Computed values

We ran DFT (r2SCAN) on Hf3B in Pmc2_1 and found that its net magnetic moment is 0.0 μB/atom. We ran DFT (r2SCAN) on a (110) slab of CuCr4VS8 in F-43m and found that its surface energy is 0.9 J/m2. We ran DFT (r2SCAN) on CuHf2O5 in Pnma and found that its volume is 12 Å³/atom. We ran DFT (r2SCAN) on Co4Si3 in Cmcm and found that its density is 6.42 g/cm³, its energy above competing phases is 180 meV/atom, its cohesive energy is 4.93 eV/atom and its states at Fermi level is 0.36 per eV per atom. We ran r2SCAN+U on V2SF4 in P4/nmm and found that its formation energy is -2.5 eV/atom. When the (20-21) surface of ZrNb3Fe8 in P3m1 is calculated with DFT-PBEsol, the surface energy is 3.0 J/m2. We ran DFT (r2SCAN) on Au2TaF3 in C2/c and found that its formation energy is -2.0 eV/atom. We ran DFT (r2SCAN) on HfV2Co in Pmma (remark: the magnetic order is undecided) and found that its largest atomic moment is 1.36 μB, its magnetisation is 0.00 T, its size of the spin polarisation at Fermi level is 0.00 % and its lead of parallel spins over the best other order is -1 meV per magnetic atom.